First-principles data

At the r2SCAN level, BiRu₃La₆ (P2₁/m) shows a DOS at EF with SOC of 0.55 per eV per atom.